| Formula | Space group | System | Functional | Substitution energy [eV] |
|---|---|---|---|---|
| Ga2SeS | P-6m2 | In substituting for Ga (next to 1 Ga and 3 Se), 1 in 16 | PET-OMat-S+D3(BJ) (machine-learned potential) | 0.4 |
| TiZrHfN$_3$ | P3m1, trigonal | Ta$_{Zr}$ defect, 1 in every 4 substituted | PBEsol | 1.6 |